Computed values

[r2SCAN+rVV10] amorphous GeS2, one H2O molecule, at one cell's lowest site, centred 1.95 Å from the nearest atom of the undisturbed glass, closest contact O to Ge 1.94 Å, at rest (remark: a learned potential made the glass; bonds of the glass change): 7th highest harmonic frequency of the guest (host atoms fixed) = 420 cm-1, 8th highest harmonic frequency of the guest (host atoms fixed) = 310 cm-1, 9th highest harmonic frequency of the guest (host atoms fixed) = 210 cm-1
[HSE06] baddeleyite (zirconium oxide), defect pair of Sc on the Zr site and Sc on the Zr site (Sc_Zr–Sc_Zr), charge -1, spin 1/2, about C1 symmetry, nucleus: O with 2 Zr at 2.04 to 2.13 Å and 1 Sc at 2.06 Å, 2.84 Å from the atom with the most spin (remark: this charge is never the stable one): Np↑ − Np↓ in the atom's PAW sphere = 0.029 electrons
[LAK on r2SCAN geometries] In-Ga-Zn oxide (amorphous, 5:1:6 metal atomic ratio), Zn atom (bonded to 4 O; 3.78 Å from the defect) at an O vacancy (charge +2; the missing O was bonded to 2 In and 1 Ga; nearest metals Ga at 1.8 Å, In at 2.4 Å, In at 2.6 Å, Zn at 3.2 Å and In at 3.5 Å) (remark: such values missed their lab check; a learned potential made the glass): ⁶⁷Zn quadrupole coupling constant (C_Q) = -19.2 MHz
[HSE06 on r2SCAN geometries] In-Ga-Zn oxide (amorphous, 4:1:1 metal atomic ratio), O atom (neighbours Ga at 1.91 Å (which has 5 O), Ga at 2.05 Å (4 O), In at 2.10 Å (5 O), In at 2.24 Å (6 O); 2.73 Å from the defect) at an O vacancy with one H 2.0 Å away (charge 0; as H on metal; the missing O was bonded to 3 In and 1 Zn; the metals nearest to the vacant site are In at 1.9 Å, Ga at 1.9 Å, In at 2.5 Å, In at 3.0 Å and Zn at 3.0 Å) (remark: not checked against measurements; a learned potential made the glass; the structure isn't a minimum in HSE06; it may ionize in a larger cell; this form is never the stable one in HSE06): contact hyperfine parameter for O-17 = -29.8 MHz, principal ¹⁷O hyperfine coupling constant of smallest magnitude = -22.7 MHz, principal ¹⁷O HFCC (middle in magnitude) = -22.8 MHz, principal value of A(¹⁷O) with the largest magnitude = -44.0 MHz
[rev-vdW-DF2] CH₃CCHCCH₂(ads) on NiAl(100) with Al termination (remark: this method missed its lab check): E_form using CH₄ gas and H₂ gas as references = 3.75 eV
[PBEsol on HSE06 geometries] zinc-blende gallium(III) phosphide, defect pair of a P monovacancy and Si on the Ga site (V_P–Si_Ga), charge -1, spin 1/2, about C1 symmetry, nucleus: Ga with 3 P at 2.39 to 2.41 Å, with the most spin (remark: a lower, rearranged state exists): net spin within the atom's Voronoi cell = 0.328 electrons
[DD-PBE0 on HSE06 geometries] hafnium dioxide (Pca2₁), Lu on the Hf site (Lu_Hf), charge 0, spin 1/2, about C1 symmetry, nucleus: O with 2 Hf at 2.03 to 2.14 Å and 1 Lu at 2.43 Å, 2.34 Å from the atom with the most spin (remark: a lower, rearranged state exists; the defect's images may have set the spin's place; the electron may be partly the host's own): ¹⁷O A_iso = -39.7 MHz, ¹⁷O dipolar hyperfine coupling T (A∥ = a_iso + 2T) = -66.9 MHz, CQ(¹⁷O) = -7.10 MHz, net spin within the atom's Voronoi cell = 0.419 electrons
[G0W0@ωB97X-D3(BJ)//ωB97X-D3(BJ)] gaseous MoH2Cl4, name: tetrachlorodihydridomolybdenum (remark: not checked against measurements): vertical ionization energy from occupied level 1 (counted from the HOMO, degenerate levels as one) = 10.4 eV, vertical ionization energy from occupied level 2 (counted from the HOMO, degenerate levels as one) = 11.3 eV, vertical ionization energy from occupied level 3 (counted from the HOMO, degenerate levels as one) = 11.6 eV, vertical ionization energy from occupied level 4 (counted from the HOMO, degenerate levels as one) = 12.5 eV, vertical ionization energy from occupied level 5 (counted from the HOMO, degenerate levels as one) = 13.1 eV, vertical ionization energy from occupied level 6 (counted from the HOMO, degenerate levels as one) = 13.5 eV
[PBEsol ΔSCF on r2SCAN+rVV10 geometries] hydroxylated rutile SnO₂(110) with 4.7 terminal and 4.7 bridging OH per nm², C atom (in C2H5O; bonded to 2 H, O and C) of the adsorbed product of the step OH* + EtOH → OEt* + H2O, surface concentration Γ = 0.78 nm⁻² (remark: not checked against measurements; the product may have lower forms): C 1s binding energy shift relative to the C bonded to 2 H, O and C in ethanol vapor = -1.46 eV
[ωB97M-V/SMD//B3LYP-D4] Ti silicate Ti-O scission by H₂O₂(aq) (cluster model TiF₃-OSi(OH)₃, no O-O scission), 1 M etchant, 3 more waters treated explicitly, bond from the metal to the incoming group forms first (remark: this method missed its lab check; the metal has fewer neighbors than in many solids, so may react far more easily than its film; the metal may hold too few waters; ωB97M-V's barriers on metals are below measured ones; forms with a further bridge, which can be much lower, were left out): overall free-energy barrier ΔG‡ (25 °C, largest climb from the reactants or any earlier minimum) = 33.8 kJ mol⁻¹, per-bond log10 TST rate (rate in s⁻¹) for 1 M etchant at T = 25 °C = 6.9
[r2SCAN] In-Ga-Zn oxide (amorphous, 2:3:1 metal atomic ratio), Ga atom (bonded to 4 O; 3.58 Å from the defect) at interstitial H (charge -1; as a hydroxyl; nearest metals Ga at 2.4 Å, Ga at 2.8 Å, Zn at 2.8 Å, In at 2.9 Å and In at 3.1 Å) (remark: not checked against measurements; a learned potential made the glass; it may ionize in a larger cell; metals trap two of the electrons, and in HSE06 such forms are almost never as stable as charge +1; includes a lasting rearrangement of the glass; without the cell's charged background, about 0.2 eV higher per unit of positive charge; with the core hole its sign may differ): Ga 1s binding energy shift in the initial-state approximation, relative to the Ga mean in the pristine film = -0.01 eV, Ga 1s binding energy shift in the initial-state approximation, relative to the same atom without the defect = -0.10 eV
[r2SCAN+rVV10] O/InP(110) with 4.1 O atoms nm⁻² adsorbed on the originally clean surface, 1.47 nm² slab cell (remark: a rebuilt layer, which a real surface needn't reach; from a provisional projection): average In-P back-bond ICOHP before surface modification (bonds that stay intact, surface In that receives 1 added O) = -4.53 eV, average In-P back-bond ICOHP after surface modification (unbroken bonds, surface In with 1 added O) = -4.75 eV
[r2SCAN on HSE06 geometries] HZO (Pc), defect pair of the H interstitial and Al on the Zr site (Hᵢ–Al_Zr), polar orthorhombic phase, Hf and Zr in alternate (001) planes, charge +1, spin 1/2, about C1 symmetry, nucleus: O with 1 H at 0.98 Å, 1 Al at 1.93 Å, 1 Hf at 2.37 Å and 1 Zr at 2.61 Å, 2.76 Å from the atom with the most spin (remark: a lower, rearranged state exists; in a test radical the isotropic part was over 25% off the all-electron value): ¹⁷O A_iso = -6.42 MHz, ¹⁷O dipolar hyperfine coupling T (A∥ = a_iso + 2T) = -4.20 MHz
[r2SCAN+rVV10//rev-vdW-DF2] solid Fe(C5Me5)(C4H4N) (C4H4N has SMILES c1cc[n-]c1), disordered molecular crystal modeled as ordered, space group P21/c, 4 formula units in the primitive cell (remark: the same calculation in rev-vdW-DF2 missed its lab check on differences between like compounds; melting and decomposition are ignored): log10 of the vapor pressure in Pa at 25 °C = -1.4, log10 of the vapor pressure in Pa at 50 °C = 0.0, log10 of the vapor pressure in Pa at 100 °C = 2.1, log10 of the vapor pressure in Pa at 150 °C = 3.7, temperature for a sublimation pressure of 1 Torr = 374 K
[r2SCAN] layered hexagonal (held flat) AlN with Zn on 16.7% of the cation sites and Ti on 16.7% of the cation sites, clamped to the wurtzite phase's (0001) plane at 0% biaxial strain, one quasi-random Al32Zn8Ti8N48 cell (remark: not checked against measurements): a = 3.168 Å, c-axis length = 4.530 Å
[PW6B95-D3(BJ)//ωB97X-D3(BJ)] gas-phase protonolysis of the hfac ligand of Ir(hfac)(CO)₂ by N₂H₄, forming Ir(NH₂NH)(CO)₂ and Hhfac, Hhfac: hexafluoroacetylacetone (enol), hfac: hexafluoroacetylacetonate (remark: the same calculation in ωB97M-V missed its lab check on transition metals' reaction enthalpies): ΔH of reaction at 298 K = 77.0 kJ mol⁻¹
[HSE06 on r2SCAN geometries] non-crystalline Ga-Zn oxide of metal composition Ga:Zn = 2:1, O atom (bonded to 2 Ga and 1 Zn; 3.56 Å from the defect) at interstitial H (charge +1; as a hydroxyl; nearest metals Ga at 2.3 Å, Ga at 2.4 Å, Ga at 2.6 Å, Ga at 3.3 Å and Ga at 3.3 Å) (remark: such values missed their lab check; a learned potential made the glass): ¹⁷O C_Q = 4.28 MHz
[RPBE//rev-vdW-DF2] the reaction SiHCH3* → CH3* + SiH* on Sc/Si-terminated ScSi(010) (axes c < a < b) (remark: not checked against measurements): reaction energy at infinite separation of the adsorbed species = -0.34 eV
[HSE06-D3(BJ)//r2SCAN+rVV10] GaAs(110) clean surface, reaction WF6 → WF5* + F* (dissociative adsorption), in-plane supercell area 1.35 nm² (remark: r2SCAN+rVV10 missed its lab check on barriers): activation energy from the adsorbed state = 0.52 eV, apparent activation energy (TS relative to the separated reactants) = -0.06 eV, activation energy for the back reaction = 0.38 eV, overall reaction barrier, maximum energy rise from any state to a subsequent state = 0.52 eV
[optB88-vdW//rev-vdW-DF2] SiHI₂ on the Si-terminated (111) surface of CoSi₂ precovered with 9.0 Cl/nm², slab cell with a surface area of 1.12 nm² (remark: the same calculation in rev-vdW-DF2 missed its lab check on clean surfaces; may include a further rebuilding of the surface): formation energy relative to HI(g), SiH₄(g) and H₂(g) = -0.28 eV
[HSE06] α-molybdenum ditelluride, Ca on the Mo site (Ca_Mo): nearest-neighbour Ca–Te distance, charge state -3 = 2.91 Å, displacement of Ca from the lattice site in charge state -3 = 0.06 Å
[DD-PBE0 on HSE06 geometries] zircon (ZrSiO₄), defect pair of the H interstitial and F on the O site (Hᵢ–F_O), charge +1, spin 1/2, about C1 symmetry, nucleus: F with 1 Si at 1.66 Å and 2 Zr at 2.35 to 2.54 Å, part of the defect, 2.35 Å from the atom with the most spin (remark: this charge is never the stable one): Fermi contact hyperfine constant for ¹⁹F = -4.31 MHz, anisotropic ¹⁹F hyperfine constant b (A∥ = a + 2b) = 12.4 MHz, net spin within the atom's Voronoi cell = 0.035 electrons
[harmonic transition-state theory on RPBE//rev-vdW-DF2] Al(N(CH₃)₂)(CH₃O)* ⟶ Al(CH₃O)* + N(CH₃)₂* over the Al termination of D023-type ZrAl₃(110): log10(kf/s⁻¹) at 200 °C = 4.8, log10(kf/s⁻¹) at 300 °C = 6.3, log10(kf/s⁻¹) at 400 °C = 7.4, log10(k_rev/s⁻¹) at 300 °C, per site at unit coverages = 7.0
[PBEsol] isolated W adatom at the B-type step (triangular microfacet) on Zr(0001) (remark: the adatom is metastable, as it's lower once it enters or rearranges the surface): shortest distance to an Zr atom at the bottom of the step = 2.54 Å, absolute Hirshfeld spin moment at the foot of the step = 0.00 Bohr magnetons
[r2SCAN] amorphous In-Ga oxide (In:Ga = 2:1), In atom (bonded to 6 O; 3.73 Å from the defect) at an O vacancy holding one H (charge +1; as H on metal; the missing O was bonded to 4 In; nearest metals In at 2.0 Å, In at 2.3 Å, In at 2.4 Å, In at 2.5 Å and In at 3.3 Å) (remark: not checked against measurements; a learned potential made the glass; includes a lasting rearrangement of the glass; without the cell's charged background, about 0.2 eV higher per unit of positive charge; with the core hole its sign may differ): In 1s binding energy shift in the initial-state approximation, relative to the In mean in the pristine film = -0.34 eV, In 1s binding energy shift in the initial-state approximation, relative to the same atom without the defect = -0.39 eV
[r2SCAN on PBEsol geometries] gold (Fm3̄m), Au-site P impurity at the 60° dislocation (b = 1/2⟨110⟩), 1/2⟨110⟩(111) slip system, dislocation line along ⟨110⟩, one defect every 8.7 Å along the dislocation (remark: this method missed its lab check in other metals): Eb to the dislocation, positive if attractive = 0.26 eV
[rev-vdW-DF2 with HSE06 band edges] In4AsP3 (P-43m), interstitial Ni, an ordered alloy, with the pure elements as reservoirs (remark: a lower state may be missing; not checked against measurements): E_form (EF at midgap) = 1.23 eV, equilibrium charge state for a mid-gap Fermi level = 0.00 e
[ωB97X-D3(BJ)] gaseous Ti(SiMe3)(OMe)3, name: trimethoxo(trimethylsilyl)titanium: Hirshfeld partial charge on titanium = 0.50 e, trimethylsilyl ligand Hirshfeld charge = -0.04 e, Hirshfeld partial charge of each methoxide ligand = -0.15 e
[HSE06 on r2SCAN+rVV10 geometries] antipolar orthorhombic (Pbca) Hf0.5Zr0.5O2 with Ti on 12.5% of the cation sites, clamped to the polar phase's (001) plane at +2% biaxial strain, in its own lowest orientation, one quasi-random Hf14Zr14Ti4O64 cell (remark: not checked against measurements): energy relative to the polar orthorhombic Pca2_1 film = 17.6 meV per formula unit
[r2SCAN] wurtzite AlN (P63mc), Sc on Al's site next to Sc on Al's site, charge 0: QTAIM charge of a single Al atom 3.8 Å away from the defect centre = 2.40 e, QTAIM charge of a single Al atom 4.1 Å away from the defect centre = 2.40 e, QTAIM charge of a single N atom 4.3 Å away from the defect centre = -2.40 e, avg. Bader charge (2 Al sites, 4.4 Å from defect center) = 2.40 e, QTAIM charge of a single Al atom 6.2 Å away from the defect centre = 2.40 e
[harmonic transition-state theory on rev-vdW-DF2] the reaction AlH2(Cp)* → AlH(Cp)* + H* on Al-terminated Ni2Al3(10-11) (remark: this method missed its lab check on barriers; an adsorbate's ring lies on the surface, and has nearly left its metal): log10(kf/s⁻¹) at 200 °C = 8.9, log10(kf/s⁻¹) at 300 °C = 10.1, log10(kf/s⁻¹) at 400 °C = 11.0
[r2SCAN] non-crystalline Ga-Zn oxide of metal composition Ga:Zn = 1:5, Zn atom (bonded to 5 O; 3.39 Å from the defect) at interstitial H (charge -1; as H on metal; nearest metals Zn at 1.6 Å, Zn at 1.8 Å, Zn at 3.0 Å, Zn at 3.0 Å and Zn at 3.2 Å) (remark: such values missed their lab check; a learned potential made the glass; usually not the lowest form at this charge): ⁶⁷Zn quadrupole coupling constant (C_Q) = 17.9 MHz, EFG asymmetry parameter η = 0.20